DFT results

When Zr3Co on ZnO(10-10) is calculated with DFT-r2SCAN, the specific interface energy γi is -4.04 J/m².
As measured, the interface of AlP with GaP (zincblende) has a valence band offset of 0.55 eV (GaP's edge is the higher). When the GaP/AlP heterojunction, strained to Al0.1875Ga0.8125P (001) is calculated with HSE06+SOC, the Ec(AlP) - Ec(GaP) is -0.597 eV, the Ev(GaP) - Ev(AlP) is 0.604 eV, the theoretical band gap Eg of GaP is 2.206 eV and the theoretical band gap Eg of AlP is 2.213 eV.
We ran r2SCAN with HSE06 band edges on a film of crystalline Ta3TiC4 on amorphous HfO2 (remark: a learned potential made the glass; doubtful) and found that its Schottky barrier to the valence band is 4.016 eV.
When YVO4 (100) covered by Pb (111) is calculated with r2SCAN+rVV10 with HSE06 band edges, the Schottky barrier to the conduction band is 0.27 eV.